* gas-phase oxidative-addition TS for RhCl(CO) + HF → RhHClF(CO), S = 1 pathway: ωB97X-D3(BJ) length of the breaking F–H bond 1.52 Å, breaking-bond F-H MBO 0.20, r(Rh–F) for the bond being formed 2.04 Å, MBO of the forming Rh–F bond 0.53, r(Rh–H) for the bond being formed 1.53 Å, MBO of the forming Rh–H bond 0.72
* gas-phase oxidative addition Pt(CH3)2(cod) + HF → PtH(CH3)2(cod)F, cod: 1,5-cyclooctadiene: ωB97X-D3(BJ) (remark: the path may end in a higher isomer of the product) fluorine–hydrogen distance across the broken bond in the product 3.61 Å, product Mayer bond order for the broken fluorine–hydrogen bond 0.07, Pt-F distance in the product (new bond) 2.07 Å, MBO(Pt–F) for the new bond in the product 0.54, Pt-H distance in the product (new bond) 1.55 Å, MBO(Pt–H) for the new bond in the product 0.86